{"formula": "Co-Cu-Al compound CoCuAl5", "sg": "R3m, rhombohedral", "xc": "PBEsol", "magnetic moment [μ_B/atom]": 0.08}
{"formula": "La-In-Al compound La12In3Al", "sg": "P4/mmm, tetragonal", "case": "neutral lanthanum vacancy (VLa) (site 5 of 5), supercell of 32 atoms", "xc": "BEEF-vdW", "electronic DOS in a window of about ±0.4 eV centered on the Fermi energy [states/eV per atom]": 1.370}
{"formula": "MgAu2Sn", "sg": "P4/mmm", "xc": "PBEsol", "electronic DOS in a window of about ±0.4 eV centered on the Fermi energy [states/eV per atom]": 0.334}
{"formula": "GdVO3", "sg": "Pnma", "case": "(100) surface, 5.6 Å film", "xc": "HSE06", "remark": "not the ground state", "magnetic moment [μ_B/atom]": 1.80}
{"formula": "Ti-Co-Pt-Al compound TiCoPtAl", "sg": "R3m, rhombohedral", "case": "nickel substitutional on platinum (NiPt), substituted fraction x = 1/8", "xc": "MS0", "net spin magnetic moment per cell [Bohr magnetons]": 0.003, "largest single-site spin moment (m_max) [Bohr magnetons]": 1.660}
{"formula": "CoPt3Ni2Al6", "sg": "C2/m", "case": "Cd substituting for Al (next to 2 Co, 2 Ni and 4 Pt), 1 in 12", "xc": "PET-OMat-S (machine-learned potential)", "remark": "not the ground state", "substitution energy [eV]": 1.50}
{"formula": "SrAuSi", "sg": "P-3m1", "case": "Ba substituting for Sr, 1 in 18", "xc": "PBEsol", "substitution energy [eV]": 0.21}
{"formula": "Fe-Co-Al compound Fe4CoAl2", "sg": "R-3m, rhombohedral", "xc": "r2SCAN", "electronic DOS in a window of about ±0.4 eV centered on the Fermi energy [states/eV per atom]": 0.657, "near-E_F spin polarization [%]": -39.62, "largest single-site spin moment (m_max) [Bohr magnetons]": 2.516}
{"formula": "MoPt2Si2Ge (010)", "sg": "Pmc21, orthorhombic", "case": "9.3 Å slab", "xc": "r²SCAN+D3(BJ)-ATM+SOC", "electronic DOS in a window of about ±0.2 eV centered on the Fermi energy [states/eV per atom]": 0.472}
{"formula": "Ba-Sr-Ir compound Ba3SrIr4", "sg": "Pm, monoclinic", "xc": "r2SCAN", "mean nearest-neighbour (NN) distance of barium for a coordination number of 13 [angstrom]": 3.681, "mean nearest-neighbour (NN) distance of strontium for a coordination number of 13 [angstrom]": 3.648}
{"formula": "SrRuP2O8", "sg": "C2/m, monoclinic", "case": "germanium substitutional on phosphorus (GeP), substituted fraction x = 1/6", "xc": "LDA", "remark": "doubtful: the moment doesn't fit the electron count, so bands are partly filled on this k-mesh", "net spin magnetic moment per cell [Bohr magnetons]": 6.81, "largest single-site spin moment (m_max) [Bohr magnetons]": 1.476}
{"formula": "Mo-Ru compound MoRu7", "sg": "P-6m2, hexagonal", "case": "(11-20) face, 4.1 Å slab", "xc": "HISS", "remark": "doubtful: it includes the strain energy of another functional's geometry", "surface energy γ [J/m2]": 3.28}
{"formula": "HfZrN2 (hafnium zirconium nitride)", "sg": "P-6m2, hexagonal", "xc": "PET-MAD-S 1.6 (machine-learned potential)", "modulus of rigidity (Hill average) [GPa]": 173.0, "isotropic Young's modulus in the Voigt–Reuss–Hill (VRH) scheme [GPa]": 412.7, "C11 [GPa]": 463.7, "C12 [GPa]": 86.76, "C13 [GPa]": 99.99, "C33 [GPa]": 517.4}
{"formula": "Ir-Pt compound Ir8Pt", "sg": "I4/mmm, tetragonal", "case": "neutral iridium vacancy (VIr) (next to 11 Ir and 1 Pt), Ir-rich limit, 27-atom supercell", "xc": "PBEsol", "defect formation energy [eV]": 1.86}
{"formula": "TaNbCl6Br2", "sg": "C2, monoclinic", "xc": "OFR2", "average electron effective mass [m0]": 2.85}
{"formula": "CaRh2GeP", "sg": "I4mm", "case": "(100) surface, 6.0 Å film", "xc": "MS0", "calculated band gap [eV]": 0.00}
{"formula": "Lu4Zr3O12", "sg": "P-1", "case": "neutral Zr vacancy (site 1 of 2), 38-atom cell", "xc": "HSE06", "calculated occupied-unoccupied gap [eV]": 2.071}
{"formula": "Ru-Co-Cu compound Ru2CoCu", "sg": "P-6m2, hexagonal", "case": "(11-20) face, 3.9 Å slab", "xc": "HSEsol", "work function Φ [eV]": 4.25}
{"formula": "Hf3VC2As2", "sg": "P3m1, trigonal", "case": "neutral arsenic vacancy (Vac_As) (next to 6 Hf), supercell of 32 atoms", "xc": "r²SCAN+SOC", "electronic DOS in a window of about ±0.4 eV centered on the Fermi energy [states/eV per atom]": 0.399}
{"formula": "Ta-Au compound Ta2Au", "sg": "P4/nmm, tetragonal", "xc": "optPBE-vdW", "calculated band gap [eV]": 0.00}
{"formula": "GaAlAsSb", "sg": "P3m1", "case": "neutral Al vacancy (next to 3 As and 1 Sb), 36-atom cell", "xc": "r2SCAN", "mean outward relaxation of the nearest neighbours around the defect [angstrom]": -0.477, "max. displacement of host atoms [angstrom]": 1.988}
{"formula": "Au-In-Sn compound Au2In3Sn", "sg": "P-4m2, tetragonal", "xc": "r²SCAN+rVV10", "electronic DOS in a window of about ±0.4 eV centered on the Fermi energy [states/eV per atom]": 0.329}
{"formula": "Sc-Fe-In compound Sc2FeIn", "sg": "P4/mmm, tetragonal", "case": "(110) face, 9.0 Å slab", "xc": "r2SCAN", "remark": "doubtful", "average nearest-neighbour interatomic distance [angstrom]": 2.735, "vertical distance between the film's topmost and bottommost nuclei [angstrom]": 7.001, "shortest interatomic distance d_min [angstrom]": 2.511}
{"formula": "Cu-In compound Cu4In", "sg": "Imma, orthorhombic", "xc": "HSE06", "electronic DOS in a window of about ±0.2 eV centered on the Fermi energy [states/eV per atom]": 0.240}